At the r²SCAN level, Rb<sub>3</sub>OI (Pm-3m) shows a modulus of rigidity of 12 GPa and a Young's modulus (Y) of 30 GPa.